First-principles data

Compound & Space group & Case & Theory & Electron affinity (EA) [eV] \\
\hline
tetragonal MgCdSn$_2$P$_4$ (magnesium cadmium tin phosphide) & I-4 & (001) face, a half layer of CdSn termination above 2 P, from the bulk band edges & r²SCAN+rVV10 & 3.34 \\
trigonal ZnMnSnF$_6$ (zinc manganese tin fluoride) & P-31c & (10-12) face, 2 F termination above F, from the bulk band edges & HSE06 & 2.46 \\
monoclinic Y$_2$O$_4$(001) surface & C2/m & O termination above Y, from the bulk band edges & r2SCAN & 1.40 \\
monoclinic rubidium tetraiodozincate(011) surface & P2$_1$/m & Rb termination above I, from the bulk band edges & r²SCAN+rVV10 & 2.07 \\
AgGaTeS & I212121 & (110) surface, ending in AgGaTe2 over S, from the bulk band edges & HSE06 & 4.24 \\
rhombohedral Sc$_3$GaO$_6$ (scandium gallium oxide) & R-3 & (10-11) face, a half layer of Sc termination above O and ScO$_2$, from the bulk band edges & HSE06 & 0.44 \\
wurtzite boron phosphide(10-10) surface & - & BP termination above BP, from the bulk band edges & r2SCAN & 3.71 \\
zinc-blende magnesium telluride(210) surface & - & a half layer of Mg termination above Te, from the bulk band edges & r²SCAN+rVV10 & 3.89 \\
BaLa2ZnO5 & I4/mcm & (101) surface, ending in half a plane of O over La, from the bulk band edges & r2SCAN & 1.68 \\
orthorhombic tellurium tetrafluoride(103) surface & P2$_1$2$_1$2$_1$ & a half layer of F termination above F (out of TeF$_3$), a half layer of Te$_2$F$_2$, TeF$_2$ (out of TeF$_3$), 2 F, 2 F, a half layer of F and 2 F, from the bulk band edges & r²SCAN+rVV10 & 3.57 \\
CrVO4-type indium vanadate(010) surface & - & a half layer of In termination above 2 O, from the bulk band edges & HSE06 & 5.26 \\
cubic MgHg$_3$Te$_4$ (magnesium mercury telluride) & P-43m & (100) face, a half layer of Hg termination above 2 Te, from the bulk band edges & HSE06 & 4.64 \\
matsubaraite (Ti$_5$Sr$_4$Si$_4$O$_{22}$) & C2/m & (20-1) face, a half layer of O termination above TiO$_2$, from the bulk band edges & r2SCAN & 5.35 \\
Ba2InIrO6 & C2/m & (20-1) surface, ending in Ba over O, from the bulk band edges & r2SCAN & 3.32 \\
Ti2Pt2GaSb & I-42d & (001) surface, ending in Ti2GaSb over 2 Pt, from the bulk band edges & HSE06 & 3.23 \\
α-cesium bifluoride(101) surface & - & a half layer of Cs termination above F, from the bulk band edges & HSE06 & -0.41 \\